Computed values

orthorhombic La3Pd3SbP2 (#63)
functional: r2SCAN
ΔE_f: -1.36 eV/atom

monoclinic LiFe3O5 (#4)
functional: r2SCAN+U
density: 3.59 g/cc
E_compound − E_competing phases: 112 meV per atom

monoclinic KCuRuF7 (#15)
functional: r2SCAN
maximal altermagnetic spin-splitting energy: 0.34 eV
mean altermagnetic spin-splitting energy ⟨ΔE⟩: 0.062 eV
stabilization energy of the best altermagnetic state over the best non-altermagnetic state: 1.5 meV per magnetic atom

FeVMoO7 (R-3)
functional: r2SCAN+U
density: 2.96 g/cc
E_compound − E_competing phases: 33 meV per atom

trigonal ordered HfSe1.5S0.5 (#164)
functional: r2SCAN+rVV10
volume per atom: 24.6 A^3/atom

monoclinic CsPdAgAs2 (#11)
functional: r2SCAN
bulk modulus: 22 GPa

SbCl5·H2O (P1)
functional: r2SCAN+D4
ΔE_f: -0.81 eV/atom

triclinic LaBeCl5 (#2)
functional: r2SCAN+rVV10
magnetic moment per atom: 0.00 μB per atom

AlHSe (P21/m)
functional: r2SCAN+rVV10
density: 3.41 g/cc
E_coh per atom: 3.51 eV/atom

monoclinic Hf2(CN2)N2 (#12)
functional: r2SCAN+rVV10
volume per atom: 14.6 A^3/atom

tetragonal Eu(HF2)F (#129)
functional: r2SCAN
remark: the magnetic order is undecided
largest atomic magnetic moment: 6.80 Bohr magnetons
magnetic polarization J: 1.18 T
energy of the lowest non-ferromagnetic order relative to the ferromagnetic state: 0.0 meV per magnetic atom

BaBiO2I (P4/mmm)
functional: HSE06
calculated energy band gap: 1.98 eV

Sr2MnZrO6 (Fm-3m)
functional: r2SCAN
magnetic moment per atom: 0.00 μB per atom

orthorhombic ordered Sr0.5Ca0.5NbO3 (#26)
functional: r2SCAN
ΔE_f: -3.06 eV/atom

tetragonal KTlF4 (#123)
functional: r2SCAN
density: 5.87 g/cc
E_compound − E_competing phases: 38 meV per atom
E_coh per atom: 3.43 eV/atom
measured: KTlF4 (P31): density 5.65 g/cm³ (measured density)

Ni3CdN (Pm-3m)
functional: r2SCAN
magnetic moment per atom: 0.00 μB per atom